Computed values

GGA-PBEsol run on PtTi3Si4 (Amm2), on the lattice of PtNi3Si4 finished: average nearest-neighbor distance = 2.340 Å, average Ti-site bond length (first coordination sphere) = 2.552 Å
GGA-PBEsol run on RuIrGeSi (P4mm), (001) in-plane biaxial strain of +1%, no out-of-plane cell relaxation finished: average nearest-neighbor distance = 2.552 Å, minimum first-shell distance around Ru = 2.502 Å, longest center-to-vertex distance in the Ru coordination polyhedron = 2.928 Å
GGA-PBE run on MnFe2Ni3 (P2/m), +3% biaxial strain in the (001) plane, other dimensions held finished: average nearest-neighbor distance = 2.509 Å, minimum first-shell distance around Fe = 2.448 Å, longest center-to-vertex distance in the Fe coordination polyhedron = 2.668 Å
GGA-PBE run on Zn4S3Se (P3m1), +1.2% shear strain between [0001] and [1-100] finished: average nearest-neighbor distance = 2.368 Å, minimum first-shell distance around Zn = 2.350 Å, longest center-to-vertex distance in the Zn coordination polyhedron = 2.476 Å